Simulation summary

formula; symmetry; system; functional; remark; result; lab value
Ti2GaN; P63/mmc; -; PBEsol; -; volume 13 Å³/atom; -
cubic MgMo2O4; #227; -; r2SCAN+U; -; energy of a vacancy of O in a face 4.66 eV; -
monoclinic magnesium metaniobate (MgNb2O6); #14; -; r2SCAN; -; "density 4.91 g/cm³; energy above competing phases 28 meV/atom; cohesive energy 6.48 eV/atom"; MgNb2O6 (magnocolumbite, Pbcn): density 4.99 g/cm³
orthorhombic AgAu2InSb2(100) slab; #63; -; RPBE; relaxed again to a volume 8% larger than its try's; "adsorption energy of H by RPBE 0.31 eV; adsorption energy of S by RPBE 0.10 eV; adsorption energy of H less that of S by RPBE 0.21 eV"; -
6H-perovskite Ba3FeRu2O9; -; -; r2SCAN; -; "shear modulus 67 GPa; Young's modulus 171 GPa"; -
cubic BaLa2O4; #227; -; r2SCAN+rVV10; -; "shear modulus 26 GPa; Young's modulus 73 GPa"; -
tetragonal Hg2GeTe4(001) slab; #82; -; r2SCAN+rVV10; may be polar; surface energy 0.6 J/m2; -
Hf2S; P63/mmc; -; r2SCAN+rVV10; -; "density 11.22 g/cm³; energy above competing phases -39 meV/atom; cohesive energy 6.68 eV/atom; states at Fermi level 0.37 per eV per atom"; density 11 g/cm³ (x-ray)
orthorhombic SrCd3O4; #65; -; the study of doping limits (r2SCAN, against HSE06's band edges); -; n-type doping limit below the conduction-band bottom -1.409 eV; -
Mg2HgCdS4; P-4m2; -; r2SCAN; -; electronic permittivity by r2SCAN 5.03; -
ScZr2NbC4; R-3m; -; r2SCAN; -; magnetic moment 0.0 μB/atom; -
Ca2CuGe; P21/m; -; r2SCAN; -; "density 3.69 g/cm³; energy above competing phases 93 meV/atom; cohesive energy 3.44 eV/atom; states at Fermi level 0.59 per eV per atom"; -
CaZr(AsO4)2; I-4m2; -; B3LYP; -; calculated band gap 5.8 eV; -
cubic iron(II) orthogermanate (Fe2GeO4); #227; (311) surface plane; r2SCAN; -; surface energy 0.8 J/m2; -
orthorhombic ThNiSi2; #63; -; r2SCAN; -; magnetic moment 0.0 μB/atom; -
monoclinic Co2Si(P2O7)2; #15; -; r2SCAN+U; -; "largest atomic moment 2.60 μB; magnetisation 0.00 T; lead of parallel spins over the best other order -1 meV per magnetic atom"; -
Ta2GaC MAX phase; #194; -; RPBE; −1.02 eV on another face; adsorption energy of N by RPBE -2.14 eV; -
hexagonal cobalt monotelluride (CoTe); #194; -; r2SCAN+rVV10; -; formation energy -0.1 eV/atom; formation enthalpy -37.6 kJ/mol (NiAs type, 298 K)
rhombohedral diindium trisulfide (In2S3); #167; (01-12) surface plane, against: CdTe; r2SCAN+rVV10; -; "semilocal ionisation energy 6.44 eV; semilocal electron affinity 5.36 eV"; -
triclinic copper(II) hexafluorotitanate (CuTiF6); #2; (10-1) surface plane; r2SCAN+rVV10; -; surface energy 0.4 J/m2; -
rhombohedral Fe3GaN; #166; -; r2SCAN; -; "largest atomic moment 2.22 μB; magnetisation 0.00 T; size of the spin polarisation at Fermi level 0.00 %; lead of parallel spins over the best other order -14 meV per magnetic atom"; -
orthorhombic Zr4AlC2; #63; -; r2SCAN; -; energy of the cheapest swap of two unlike atoms 3.72 eV; -
orthorhombic MgCoGe2(111) slab; #63; without spin polarization; r2SCAN; -; surface energy 1.1 J/m2; -
orthopyroxene-type cobalt(II) metasilicate; -; neutral O vacancy (VO); r2SCAN; -; change of the net moment by a vacancy 0.00 μB; -
triclinic Gd8CoAl7O24; #2; -; r2SCAN; -; magnetic moment 0.0 μB/atom; -
tetragonal Sr3Sc2O6; #139; -; HSE06; -; calculated band gap 4.0 eV; -
tetragonal KCuTe2; #129; -; r2SCAN+rVV10; -; bulk modulus 31 GPa; -
orthorhombic Nb3B4(112) slab; #71; -; r2SCAN; -; surface energy 2.8 J/m2; -
YNiSi; Pnma; compare: structure; PBEsol; -; "volume in PBEsol 16.51 Å³ per atom; formation energy in PBEsol -0.877 eV per atom"; -
brownmillerite-type C2A; -; -; DD-RSH-CAM; -; calculated band gap 7.1 eV; -
orthorhombic lutetium orthoaluminate (LuAlO3); #62; -; r2SCAN; -; "depth of the self-trapped hole's level 1.38 eV; hole self-trapping energy 0.45 eV"; -
hexagonal KCuTe; #194; -; HSE06; -; "calculated least direct gap 1.74 eV; calculated band gap with spin-orbit coupling 1.56 eV"; -